Computed values

According to ωB97M-V//ωB97X-D3(BJ), the gas-phase ion-pair formation e⁻ + InCp3 → InCp2⁺ (rearranged) + Cp⁻ + e⁻ (remark: not checked against measurements) has a 0 K thermochemical threshold energy of 6.46 eV.
At the ωB97M-V//ωB97X-D3(BJ) level, electron-impact ion-pair formation from gas-phase Fe(OAc)3 yielding Fe(OAc)2⁺ and OAc⁻ (remark: not checked against measurements) shows a 0 K thermochemical threshold energy of 7.90 eV.
At the ωB97M-V//ωB97X-D3(BJ) level, the gas-phase dissociative ionization e⁻ + SnH(NMe2) → SnH + NMe2⁺ (rearranged) + 2 e⁻ (remark: not checked against measurements) shows a 0 K thermochemical threshold energy of 8.40 eV.
According to r2SCAN-D4//ωB97X-D3(BJ), the electron-impact fragmentation of BH2(NiPr2) gas into the cation BH(NiPr2)⁺ and the atomic anion H⁻ (remark: not checked against measurements) has a 0 K thermochemical threshold energy of 9.52 eV.
According to PBE0-D3(BJ)//ωB97X-D3(BJ), the gas-phase dissociative electron attachment e⁻ + As(NH2)(OtBu)2 → As(NH2)(OtBu)⁻ + OtBu (remark: not checked against measurements) has a 0 K thermochemical threshold energy of 2.34 eV.
According to r2SCAN-D4//ωB97X-D3(BJ), Se(NiPr2)⁻ formation by electron attachment to gas-phase SeH(NiPr2) with loss of a neutral hydrogen atom (remark: not checked against measurements) has a 0 K thermochemical threshold energy of 1.28 eV.
According to CCSD(T)//ωB97X-D3(BJ), the gas-phase ion-pair formation e⁻ + AlCl2(OSiMe3) → AlCl2⁻ + OSiMe3⁺ (rearranged) + e⁻ (remark: not checked against measurements) has a 0 K thermochemical threshold energy of 9.49 eV.
According to r2SCAN-D4//ωB97X-D3(BJ), the gas-phase dissociative ionization e⁻ + SbMe2(NEtMe) → SbMe(NEtMe) + CH3⁺ + 2 e⁻ (remark: not checked against measurements) has a 0 K thermochemical threshold energy of 12.34 eV.